B3LYP-D4/C-PCM with 12 explicit outer waters run on aqueous species Ag(C3H4N2)2⁺, linear, singlet, ligand bound by 2 ring N, protonated at ring N ×2; ligand, in any protonation state: pyrazole finished: average Ag–N(ring) bond length = 2.106 Å, count of donated hydrogen bonds to outer-sphere water = 2, number of hydrogen bonds accepted from outer-sphere water molecules = 0.00